DFT results

* α-cristobalite SiO2(101) with a surface NH2 density of 4.9 nm⁻², etch step (*O)3Si(OH) + H2O(g) → (*O)2Si(OH)2 + *OH (H2O breaking the Si-O back bond, with a neighbouring group of the surface as the proton's relay), 1.63 nm² cell: transition-state theory on RPBE//r2SCAN+rVV10 (remark: r2SCAN+rVV10 missed its lab check on barriers; a higher saddle may lie on the way; the surface is metastable, as it has a lower form) log₁₀ of the barrier-crossing rate (s⁻¹ per free site) from the gas phase at 25 °C and 1 Torr -28.1, log₁₀ of the barrier-crossing rate (s⁻¹ per free site) from the gas phase at 250 °C and 1 Torr -15.3, log₁₀ of the barrier-crossing rate (s⁻¹ per free site) from the gas phase at 600 °C and 1 Torr -8.3, log10 of the rate constant in s⁻¹ for reaction from the adsorbed state at 25 °C -20.3, log10 of the rate constant in s⁻¹ for reaction from the adsorbed state at 250 °C -6.1
* non-crystalline InGaZnO4 with 6.9 surface OH per nm², reaction O-HfCl3* + H2O → O-HfCl2(OH)* + HCl (co-reactant's ligand exchange; following O-H* + HfCl4 → O-HfCl3* + HCl; the grafted Hf is bonded to one O and one OH of the surface), 1.16 nm² cell: transition-state theory on rev-vdW-DF2//r2SCAN+rVV10 (remark: r2SCAN+rVV10 missed its lab check on barriers; a higher saddle may lie on the way; one patch of a glass that a learned potential made; other bonds change too; the products lie above the transition state; the reference surface relaxed to a lower form; the saddle may be that of another motion) log10 r (r in s⁻¹ per free site), from the gas phase at 1 Torr and 300 °C 2.4, log10 r (r in s⁻¹ per free site), from the gas phase at 1 Torr and 400 °C 2.6, log10 of the rate constant in s⁻¹ from the adsorbed state at 100 °C -1.1, log10 of the rate constant in s⁻¹ from the adsorbed state at 200 °C 2.1, log10 of the rate constant in s⁻¹ from the adsorbed state at 300 °C 4.2, log10 of the rate constant in s⁻¹ from the adsorbed state at 400 °C 5.7
* (111) surface of germanium with every outermost atom terminated by a single hydrogen atom, etch step (*Ge)GeCl3 + HCl(g) → *GeH + GeCl4(g) (HCl breaking the last Ge-Ge back bond), 1.25 nm² cell: transition-state theory on HSE06-D3(BJ)//r2SCAN+rVV10 (remark: r2SCAN+rVV10 missed its lab check on barriers) log₁₀ of the barrier-crossing rate (s⁻¹ per free site) from the gas phase at 25 °C and 1 Torr -32.5, log₁₀ of the barrier-crossing rate (s⁻¹ per free site) from the gas phase at 250 °C and 1 Torr -17.4, log₁₀ of the barrier-crossing rate (s⁻¹ per free site) from the gas phase at 600 °C and 1 Torr -9.2, log10 of the rate constant in s⁻¹ for reaction from the adsorbed state at 25 °C -27.5, log10 of the rate constant in s⁻¹ for reaction from the adsorbed state at 250 °C -10.8, log10 of the rate constant in s⁻¹ for reaction from the adsorbed state at 600 °C -1.9
* otherwise hydrogen-covered germanium (001)-(2×1) surface, reaction Ge2H6(g) → Ge2H5* + H* (dissociative adsorption; Ge2H5 goes to the Ge atom and H to the Sn atom) at the two atoms of one dimer (bare Ge and bare Sn), 2.56 nm² cell: transition-state theory on r2SCAN+rVV10 (remark: this method missed its lab check on barriers) log10 r (r in s⁻¹ per free site), from the gas phase at 1 Torr and 300 °C -0.8, log10 r (r in s⁻¹ per free site), from the gas phase at 1 Torr and 400 °C -0.4, log10 r (r in s⁻¹ per free site), from the gas phase at 1 Torr and 500 °C -0.1, log10 of the rate constant in s⁻¹ from the adsorbed state at 300 °C 5.8, log10 of the rate constant in s⁻¹ from the adsorbed state at 400 °C 6.8, log10 of the rate constant in s⁻¹ from the adsorbed state at 500 °C 7.6
* GaAs(110) clean surface, reaction AsH3(g) → AsH2* + H* (dissociative adsorption; AsH2 goes to the Ga atom and H to the Sb atom) at two bonded surface atoms (bare Ga and bare Sb), 1.35 nm² cell: transition-state theory on r2SCAN+rVV10 (remark: this method missed its lab check on barriers) log10 r (r in s⁻¹ per free site), from the gas phase at 1 Torr and 400 °C -0.8, log10 r (r in s⁻¹ per free site), from the gas phase at 1 Torr and 550 °C -0.1, log10 r (r in s⁻¹ per free site), from the gas phase at 1 Torr and 700 °C 0.4, log10 of the rate constant in s⁻¹ from the adsorbed state at 400 °C 5.0, log10 of the rate constant in s⁻¹ from the adsorbed state at 550 °C 6.5, log10 of the rate constant in s⁻¹ from the adsorbed state at 700 °C 7.5
* β-Si3N4(0001) bearing 6.0 NH2 groups and 6.0 NH groups per nm², reaction Fe(CO)5 → Fe(CO)4* + CO (neutral ligand's displacement), 1.50 nm² cell: transition-state theory on rev-vdW-DF2//r2SCAN+rVV10 (remark: not checked against measurements) log10 r (r in s⁻¹ per free site), from the gas phase at 1 Torr and 100 °C -14.8, log10 r (r in s⁻¹ per free site), from the gas phase at 1 Torr and 200 °C -11.4, log10 r (r in s⁻¹ per free site), from the gas phase at 1 Torr and 300 °C -9.1, log10 r (r in s⁻¹ per free site), from the gas phase at 1 Torr and 400 °C -7.5, log10 of the rate constant in s⁻¹ from the adsorbed state at 100 °C -6.8, log10 of the rate constant in s⁻¹ from the adsorbed state at 200 °C -2.5
* otherwise clean GaAs(111)A-2×2, reaction H2(g) + Cl* → H* + HCl(g) (exchange with a surface group; the molecule's H atom bonds to the surface group's Cl atom, and the rest of the molecule stays on the surface) at a surface Ga atom, a neighbouring As bears H, 1.66 nm² cell: transition-state theory on ωB97M-V//r2SCAN+rVV10 (remark: not checked against measurements; the products lie above the transition state; this method's largest rise lies between other states) log10 r (r in s⁻¹ per free site), from the gas phase at 1 Torr and 400 °C -1.8, log10 r (r in s⁻¹ per free site), from the gas phase at 1 Torr and 550 °C -0.4, log10 r (r in s⁻¹ per free site), from the gas phase at 1 Torr and 700 °C 0.6
* (110) surface of silicon with every outermost atom terminated by a single hydrogen atom, etch step (*Si)(*SiH)2Si• + CH2F2(g) → (*Si)(*SiH)2SiF + CH2F(g) (the dangling bond taking F from CH2F2), 1.25 nm² cell: transition-state theory on RPBE//r2SCAN+rVV10 (remark: r2SCAN+rVV10 missed its lab check on barriers; semilocal DFT tends to lower or remove radicals' barriers) log₁₀ of the barrier-crossing rate (s⁻¹ per free site) from the gas phase at 25 °C and 1 Torr -14.4, log₁₀ of the barrier-crossing rate (s⁻¹ per free site) from the gas phase at 250 °C and 1 Torr -6.9, log₁₀ of the barrier-crossing rate (s⁻¹ per free site) from the gas phase at 600 °C and 1 Torr -2.7